Calculated properties

With r2SCAN+rVV10, we obtain for the (0001) surface plane of HgGeTe in P3m1 (alt. termination) a surface energy of 0.47 J/m².

Calculations on the (100) surface plane of NbSi<sub>15</sub>B<sub>8</sub>P<sub>8</sub> in C2 with r²SCAN yield a surface energy of 1.52 J/m².

With DD-RSH-CAM, we obtain for Ba2HgO2Cl2 in C2/m (against: GaAs) a calculated band gap by DD-RSH-CAM of 6.80 eV.

With r²SCAN, we obtain for the (111) surface plane of Cu3Au-type La<sub>3</sub>In a surface energy of 0.77 J/m².

Calculations on Nb3As in P42/n with r²SCAN yield a density of 8.46 g/cm³, an energy above competing phases of -29 meV/atom, a cohesive energy of 6.05 eV/atom and a states at Fermi level of 0.60 per eV per atom.

Calculations on Eu<sub>2</sub>IrH<sub>4</sub> in I4/mmm with r²SCAN yield a volume of 14.5 Å³ per atom.

Calculations on MgHfBi in I4/mmm with r²SCAN yield a formation energy of -0.28 eV per atom.

With LDA, we obtain for the (211) surface plane of fluorite-type PtSn<sub>2</sub> in Fm-3m a surface energy of 0.90 J/m².

With r²SCAN, we obtain for Gd<sub>24</sub>BiGa<sub>7</sub>O<sub>48</sub> in Cm a volume of 14.0 Å³ per atom.

With r2SCAN+U, we obtain for ZnNiAs<sub>2</sub>O<sub>7</sub> in P2<sub>1</sub>/c a formation energy of -1.47 eV per atom.

When GeTe (R3m) is measured, the optical gap is 0.5 eV. Calculations on α-GeTe in R3m with HSE06 yield a calculated least direct gap of 0.95 eV and a calculated band gap with spin-orbit coupling of 0.68 eV.

Calculations on the (11-2) surface plane of Ti<sub>4</sub>TaMo in C2/m with r²SCAN yield a surface energy of 2.14 J/m².